{"formula": "tetragonal Br1 Hf1 I5 Tl2", "sg": "No. 107", "xc": "r2SCAN+rVV10", "conduction-band effective mass [m_e]": 1.00}